Calculated properties

C7H10Se5 in #1 / GAM (remark: doubtful) / electron effective mass m*: 3.85 m₀